a GeTe(110) (Fm-3m)/ZnTe(110) (F-43m) stack was studied in r2SCAN+rVV10, where its W_sep equals 0.606 J/m², its closest atomic contact across the interface equals 2.73 Å and its interface dipole equals -0.156 eV.

I4/mmm Th2N2Te(101) on R-3m Tl2O(0001) was studied in r2SCAN+rVV10 with HSE06 band edges, where its E_v(Th2N2Te) - E_v(Tl2O) equals 1.25 eV and its E_c(Th2N2Te) - E_c(Tl2O) equals 2.34 eV.

Within r2SCAN+rVV10, Pnma Sn2S3(001) on Cmc21 Si2N2O(110) is found to have a W_sep of 0.675 J/m², a closest atomic contact across the interface of 2.12 Å and an interface dipole of -0.410 eV.

La(100) (Fm-3m)/BN(110) (F-43m) was studied in r2SCAN+rVV10 with HSE06 band edges (remark: this method failed a lab check: a barrier's change between two metals on one substrate), where its n-type SBH equals 2.62 eV and its p-type SBH equals 3.17 eV.